Calculated properties

We ran r²SCAN on Ca2Y3S6 (C2/m) and found that its bare conduction-electron plasma energy Ep is 2.82 eV, its minimum Drude plasma frequency over polarization directions is 2.62 eV, its lowest plasmon frequency is 1.29 eV, its energy width of the transparent range above the plasmon is 2.18 eV, its absorptance averaged over the solar spectrum in the opaque limit is 73 % and its T_lum (film thickness 10 nm) is 93 %.

We ran r²SCAN on Mg₂VRh₃ (Cmmm) and found that its bare conduction-electron plasma energy Ep is 2.45 eV, its minimum Drude plasma frequency over polarization directions is 2.36 eV, its lowest plasmon frequency is 14.72 eV, its absorptance averaged over the solar spectrum in the opaque limit is 41 %, its T_lum (film thickness 10 nm) is 14 % and its hyperbolic bandwidth is 0.00 eV.

When LaCoNiSi₂ (I4̄m2) is calculated with r²SCAN, the bare conduction-electron plasma energy Ep is 4.55 eV, the minimum Drude plasma frequency over polarization directions is 4.07 eV, the lowest plasmon frequency is 15.43 eV, the absorptance averaged over the solar spectrum in the opaque limit is 50 %, the T_lum (film thickness 10 nm) is 37 % and the hyperbolic bandwidth is 0.00 eV.

We ran r²SCAN on Ni3Cu2 (R-3m) and found that its bare conduction-electron plasma energy Ep is 6.45 eV, its minimum Drude plasma frequency over polarization directions is 5.99 eV, its lowest plasmon frequency is 10.98 eV, its plasmonic FOM (−Re ε/Im ε) at 633 nm is 0.64, its absorptance averaged over the solar spectrum in the opaque limit is 29 % and its T_lum (film thickness 10 nm) is 24 %.

When Mg6RhPd5 (Cmmm) is calculated with r²SCAN, the bare conduction-electron plasma energy Ep is 5.53 eV, the minimum Drude plasma frequency over polarization directions is 5.29 eV, the lowest plasmon frequency is 14.59 eV, the plasmonic FOM (−Re ε/Im ε) at 633 nm is 0.70, the absorptance averaged over the solar spectrum in the opaque limit is 30 % and the T_lum (film thickness 10 nm) is 34 %.

When Hf₄NiGa (I422) is calculated with r²SCAN, the bare conduction-electron plasma energy Ep is 3.16 eV, the minimum Drude plasma frequency over polarization directions is 2.35 eV, the lowest plasmon frequency is 17.24 eV, the plasmonic FOM (−Re ε/Im ε) at 633 nm is 0.53, the absorptance averaged over the solar spectrum in the opaque limit is 37 % and the T_lum (film thickness 10 nm) is 32 %.

We ran r²SCAN on NbMo₃B₄ (Amm2) and found that its bare conduction-electron plasma energy Ep is 5.26 eV, its plasmonic FOM (−Re ε/Im ε) at 633 nm is 0.11, its absorptance averaged over the solar spectrum in the opaque limit is 37 %, its T_lum (film thickness 10 nm) is 24 %, its hyperbolic bandwidth is 0.00 eV and its mean imaginary dielectric constant ε₂ due to interband transitions at wavelengths of 800 to 2500 nm is 48.

We ran r²SCAN on Cu₄Zn₃ (R3̄) and found that its bare conduction-electron plasma energy Ep is 9.24 eV, its lowest plasmon frequency is 2.71 eV, its energy width of the transparent range above the plasmon is 0.00 eV, its plasmonic FOM (−Re ε/Im ε) at 633 nm is 9.3, its absorptance averaged over the solar spectrum in the opaque limit is 15 % and its T_lum (film thickness 10 nm) is 63 %.

When Nb₂VIr₉ (P4/mmm) is calculated with r²SCAN, the bare conduction-electron plasma energy Ep is 5.21 eV, the minimum Drude plasma frequency over polarization directions is 4.87 eV, the absorptance averaged over the solar spectrum in the opaque limit is 36 %, the T_lum (film thickness 10 nm) is 9 %, the hyperbolic bandwidth is 0.00 eV and the mean imaginary dielectric constant ε₂ due to interband transitions at wavelengths of 800 to 2500 nm is 40.

When MnTaTe₄ (P3̄m1) is calculated with r2SCAN+rVV10, the bare conduction-electron plasma energy Ep is 3.04 eV, the minimum Drude plasma frequency over polarization directions is 1.12 eV, the lowest plasmon frequency is 17.87 eV, the absorptance averaged over the solar spectrum in the opaque limit is 53 %, the T_lum (film thickness 10 nm) is 42 % and the hyperbolic bandwidth is 0.00 eV.

When Sc₃Pd₃Al₂ (P6₃/mcm) is calculated with r²SCAN, the bare conduction-electron plasma energy Ep is 3.56 eV, the minimum Drude plasma frequency over polarization directions is 3.05 eV, the lowest plasmon frequency is 13.21 eV, the plasmonic FOM (−Re ε/Im ε) at 633 nm is 0.31, the absorptance averaged over the solar spectrum in the opaque limit is 40 % and the T_lum (film thickness 10 nm) is 30 %.

We ran r²SCAN on Cr₂B (Pnma) and found that its bare conduction-electron plasma energy Ep is 3.01 eV, its minimum Drude plasma frequency over polarization directions is 2.36 eV, its lowest plasmon frequency is 23.34 eV, its absorptance averaged over the solar spectrum in the opaque limit is 41 %, its T_lum (film thickness 10 nm) is 18 % and its hyperbolic bandwidth is 0.00 eV.

We ran r²SCAN on HfRhAuZn (I4̄m2) and found that its bare conduction-electron plasma energy Ep is 1.99 eV, its lowest plasmon frequency is 13.50 eV, its absorptance averaged over the solar spectrum in the opaque limit is 45 %, its T_lum (film thickness 10 nm) is 18 %, its hyperbolic bandwidth is 0.00 eV and its mean imaginary dielectric constant ε₂ due to interband transitions at wavelengths of 800 to 2500 nm is 34.

We ran r²SCAN on Sr₂Ni₅B₄ (C2/m) and found that its bare conduction-electron plasma energy Ep is 2.80 eV, its minimum Drude plasma frequency over polarization directions is 1.77 eV, its lowest plasmon frequency is 12.77 eV, its plasmonic FOM (−Re ε/Im ε) at 633 nm is 0.22, its absorptance averaged over the solar spectrum in the opaque limit is 46 % and its T_lum (film thickness 10 nm) is 33 %.

We ran r²SCAN on HfRhIn (Cmcm) and found that its bare conduction-electron plasma energy Ep is 3.18 eV, its minimum Drude plasma frequency over polarization directions is 2.92 eV, its lowest plasmon frequency is 13.71 eV, its plasmonic FOM (−Re ε/Im ε) at 633 nm is 0.01, its absorptance averaged over the solar spectrum in the opaque limit is 44 % and its T_lum (film thickness 10 nm) is 25 %.

When Zr₅Rh₄Cu (P4/mmm) is calculated with r²SCAN, the bare conduction-electron plasma energy Ep is 5.10 eV, the minimum Drude plasma frequency over polarization directions is 3.34 eV, the lowest plasmon frequency is 11.92 eV, the plasmonic FOM (−Re ε/Im ε) at 633 nm is 0.59, the absorptance averaged over the solar spectrum in the opaque limit is 38 % and the T_lum (film thickness 10 nm) is 43 %.

We ran r2SCAN+rVV10 on Sr₂CuAu₃Sb₄ (P4̄m2) and found that its bare conduction-electron plasma energy Ep is 4.33 eV, its minimum Drude plasma frequency over polarization directions is 2.23 eV, its lowest plasmon frequency is 12.28 eV, its absorptance averaged over the solar spectrum in the opaque limit is 48 %, its T_lum (film thickness 10 nm) is 24 % and its hyperbolic bandwidth is 0.36 eV.

We ran r²SCAN on cubic Laves phase PuPt₂ and found that its bare conduction-electron plasma energy Ep is 3.41 eV, its lowest plasmon frequency is 13.79 eV, its absorptance averaged over the solar spectrum in the opaque limit is 40 %, its T_lum (film thickness 10 nm) is 18 % and its mean imaginary dielectric constant ε₂ due to interband transitions at wavelengths of 800 to 2500 nm is 46.

We ran r²SCAN on CrMnFe₂N (P4/mmm) and found that its bare conduction-electron plasma energy Ep is 3.75 eV, its minimum Drude plasma frequency over polarization directions is 3.35 eV, its lowest plasmon frequency is 12.72 eV, its absorptance averaged over the solar spectrum in the opaque limit is 48 %, its T_lum (film thickness 10 nm) is 23 % and its hyperbolic bandwidth is 0.00 eV.

We ran r²SCAN on BaNiSi₂ (R3̄m) and found that its bare conduction-electron plasma energy Ep is 4.12 eV, its minimum Drude plasma frequency over polarization directions is 2.87 eV, its lowest plasmon frequency is 12.24 eV, its absorptance averaged over the solar spectrum in the opaque limit is 55 %, its T_lum (film thickness 10 nm) is 44 % and its hyperbolic bandwidth is 0.00 eV.

When Mg₃Pt₂ (P3̄m1) is calculated with r²SCAN, the bare conduction-electron plasma energy Ep is 5.77 eV, the minimum Drude plasma frequency over polarization directions is 5.41 eV, the lowest plasmon frequency is 12.54 eV, the plasmonic FOM (−Re ε/Im ε) at 633 nm is 0.47, the absorptance averaged over the solar spectrum in the opaque limit is 33 % and the T_lum (film thickness 10 nm) is 28 %.

When TiVW₁₄ (Cmmm) is calculated with r²SCAN, the bare conduction-electron plasma energy Ep is 5.95 eV, the minimum Drude plasma frequency over polarization directions is 5.85 eV, the lowest plasmon frequency is 16.00 eV, the plasmonic FOM (−Re ε/Im ε) at 633 nm is 0.04, the absorptance averaged over the solar spectrum in the opaque limit is 37 % and the T_lum (film thickness 10 nm) is 19 %.

We ran r²SCAN on RhPt₃Al (Cmcm) and found that its bare conduction-electron plasma energy Ep is 4.05 eV, its minimum Drude plasma frequency over polarization directions is 2.28 eV, its plasmonic FOM (−Re ε/Im ε) at 633 nm is 0.27, its absorptance averaged over the solar spectrum in the opaque limit is 33 %, its T_lum (film thickness 10 nm) is 15 % and its hyperbolic bandwidth is 0.00 eV.

We ran r²SCAN on TaRu₅ (Cmmm) and found that its bare conduction-electron plasma energy Ep is 5.89 eV, its minimum Drude plasma frequency over polarization directions is 5.03 eV, its lowest plasmon frequency is 10.36 eV, its plasmonic FOM (−Re ε/Im ε) at 633 nm is 0.15, its absorptance averaged over the solar spectrum in the opaque limit is 29 % and its T_lum (film thickness 10 nm) is 10 %.